ordered Hg0.5Cd0.5S in I-42d, temperature: 300, grain: 50, mass of: Hg, mass: 112.4
functional: Boltzmann equation in PET-MAD, on a structure that the potential relaxed and DFT didn't, with Hg's mass set to 112.4
share of the lattice thermal conductivity that is tunnelling between modes at 300 K by the Boltzmann equation in a learned potential, with one element's mass changed: 16.34 %
share of the heat-carrying phonons' scattering that is by four-phonon collisions at 300 K by the Boltzmann equation in a learned potential, with one element's mass changed: 41.8 %
free path beyond which half of the heat is carried at 300 K by the Boltzmann equation in a learned potential, with one element's mass changed: 6.7 nm
lattice thermal conductivity along a at 300 K by the Boltzmann equation in a learned potential, with one element's mass changed: 0.97 W/(m K)
lattice thermal conductivity along b at 300 K by the Boltzmann equation in a learned potential, with one element's mass changed: 0.97 W/(m K)
lattice thermal conductivity along c at 300 K by the Boltzmann equation in a learned potential, with one element's mass changed: 1.10 W/(m K)

Sr3Sc2Ge3O12 in Ia-3d, temperature: 300, mass of: Sr, mass: 40.1
functional: Boltzmann equation in PET-MAD, on a structure that the potential relaxed and DFT didn't, with Sr's mass set to 40.1
share of the lattice thermal conductivity that is tunnelling between modes at 300 K by the Boltzmann equation in a learned potential, with one element's mass changed: 13.63 %
share of the heat-carrying phonons' scattering that is by four-phonon collisions at 300 K by the Boltzmann equation in a learned potential, with one element's mass changed: 3.2 %
free path beyond which half of the heat is carried at 300 K by the Boltzmann equation in a learned potential, with one element's mass changed: 76.2 nm
lattice thermal conductivity along a at 300 K by the Boltzmann equation in a learned potential, with one element's mass changed: 7.80 W/(m K)
lattice thermal conductivity along b at 300 K by the Boltzmann equation in a learned potential, with one element's mass changed: 7.80 W/(m K)
lattice thermal conductivity along c at 300 K by the Boltzmann equation in a learned potential, with one element's mass changed: 7.80 W/(m K)